Computed values

r2SCAN+U run on K2BaPu3O12 (P-1) finished: first-neighbor distance r(Pu–O) = 1.79 Å, first-neighbor distance r(K–O) = 2.72 Å, first-neighbor distance r(Ba–O) = 2.88 Å
r2SCAN+U run on ludwigite-type Cu₂FeO₅B finished: first-neighbor distance r(B–O) = 1.37 Å, first-neighbor distance r(Cu–O) = 1.92 Å, first-neighbor distance r(Fe–O) = 2.01 Å
r2SCAN+rVV10 run on trigonal SmCaKBr₆ (P3̄1c, trigonal) finished: first-neighbor distance r(Sm–Br) = 2.85 Å, first-neighbor distance r(Ca–Br) = 2.88 Å, first-neighbor distance r(K–Br) = 3.24 Å
r2SCAN+rVV10 run on monoclinic Cd₂As₃I (C2/c, monoclinic) finished: NN As–As separation = 2.42 Å, first-neighbor distance r(Cd–As) = 2.65 Å, first-neighbor distance r(Cd–I) = 3.00 Å
DFT-r2SCAN run on Ru4Al13 (C2/m) finished: first-neighbor distance r(Ru–Al) = 2.43 Å, NN Al–Al separation = 2.55 Å
r2SCAN+U run on tetragonal NbCrAlO₆ (P4₂nm, tetragonal) finished: first-neighbor distance r(Al–O) = 1.90 Å, first-neighbor distance r(Cr–O) = 1.90 Å, first-neighbor distance r(Nb–O) = 1.94 Å
r2SCAN+rVV10 run on trigonal Ga₂GdCeI₂ (P3m1, trigonal) finished: NN Ga–Ga separation = 2.53 Å, first-neighbor distance r(Gd–Ga) = 2.98 Å, first-neighbor distance r(Ce–Ga) = 3.04 Å, first-neighbor distance r(Gd–I) = 3.16 Å, first-neighbor distance r(Ce–I) = 3.24 Å
r2SCAN+rVV10 run on monoclinic La₅AsS₅ (C2/m, monoclinic) finished: first-neighbor distance r(La–S) = 2.87 Å, first-neighbor distance r(La–As) = 2.95 Å
r2SCAN+rVV10 run on triclinic C₁₆H₁₂O₃ (P1̄, triclinic) finished: first-neighbor distance r(C–H) = 1.08 Å, first-neighbor distance r(C–O) = 1.22 Å, NN C–C separation = 1.38 Å
r2SCAN+rVV10 run on tetragonal MgYbRb₂Sb₂ (P4̄m2, tetragonal) finished: first-neighbor distance r(Mg–Sb) = 3.03 Å, first-neighbor distance r(Yb–Sb) = 3.03 Å, first-neighbor distance r(Rb–Sb) = 3.79 Å
DFT-r2SCAN run on hexagonal RuSr₃N₃ (P6₃/m, hexagonal) finished: first-neighbor distance r(Ru–N) = 1.85 Å, first-neighbor distance r(Sr–N) = 2.67 Å
r2SCAN+rVV10 run on ZrSe2IBr (P-1) finished: NN Se–Se separation = 2.33 Å, first-neighbor distance r(Zr–Br) = 2.72 Å, first-neighbor distance r(Zr–I) = 2.97 Å
DFT-r2SCAN run on monoclinic ZnPd₆Ba₂As (C2/m, monoclinic) finished: first-neighbor distance r(Pd–As) = 2.45 Å, first-neighbor distance r(Pd–Zn) = 2.54 Å, first-neighbor distance r(Ba–Pd) = 3.19 Å
DFT-r2SCAN run on tetragonal PtMgSrGe₂ (I4̄m2, tetragonal) finished: NN Ge–Ge separation = 2.54 Å, first-neighbor distance r(Mg–Ge) = 2.63 Å, first-neighbor distance r(Pt–Ge) = 2.63 Å, first-neighbor distance r(Sr–Ge) = 3.29 Å
DFT-r2SCAN run on cubic CoCu₆GeS₈ (F4̄3m, cubic) finished: first-neighbor distance r(Co–S) = 2.19 Å, first-neighbor distance r(Cu–S) = 2.24 Å, first-neighbor distance r(Ge–S) = 2.25 Å
DFT-r2SCAN run on tetragonal AlPt₃La₂Ge₄ (P4̄m2, tetragonal) finished: first-neighbor distance r(Pt–Ge) = 2.49 Å, first-neighbor distance r(Al–Ge) = 2.61 Å, first-neighbor distance r(La–Ge) = 3.28 Å
r2SCAN+rVV10 run on monoclinic CaNa₄Si₂Te₆ (C2, monoclinic) finished: NN Si–Si separation = 2.34 Å, first-neighbor distance r(Si–Te) = 2.51 Å, first-neighbor distance r(Na–Te) = 3.17 Å, first-neighbor distance r(Ca–Te) = 3.18 Å
DFT-r2SCAN run on MgZnGe2O6 (C2/c) finished: first-neighbor distance r(Ge–O) = 1.72 Å, first-neighbor distance r(Zn–O) = 1.98 Å, first-neighbor distance r(Mg–O) = 2.06 Å
DFT-r2SCAN run on hexagonal GaZnMg₁₄ (P6̄m2, hexagonal) finished: NN Mg–Mg separation = 3.07 Å, first-neighbor distance r(Mg–Zn) = 3.07 Å, first-neighbor distance r(Mg–Ga) = 3.09 Å
r2SCAN+U+rVV10 run on rhombohedral MnCa₃I₈ (R3̄m, rhombohedral) finished: first-neighbor distance r(Mn–I) = 2.96 Å, first-neighbor distance r(Ca–I) = 3.10 Å
r2SCAN+U+rVV10 run on tetragonal VTl₂Cl₆ (I4/mmm, tetragonal) finished: first-neighbor distance r(V–Cl) = 2.30 Å, first-neighbor distance r(Tl–Cl) = 3.40 Å
DFT-r2SCAN run on tetragonal MgLa₃ (I4/mmm, tetragonal) finished: NN La–La separation = 3.59 Å, first-neighbor distance r(La–Mg) = 3.59 Å
r2SCAN+rVV10 run on Li3Mg5PbSb3 (R3m) finished: first-neighbor distance r(Li–Sb) = 2.83 Å, first-neighbor distance r(Mg–Sb) = 2.87 Å, first-neighbor distance r(Mg–Pb) = 2.88 Å
DFT-r2SCAN run on orthorhombic Co₂Sc₃Si₂ (Pbcm, orthorhombic) finished: first-neighbor distance r(Co–Si) = 2.28 Å, first-neighbor distance r(Sc–Co) = 2.56 Å, first-neighbor distance r(Sc–Si) = 2.75 Å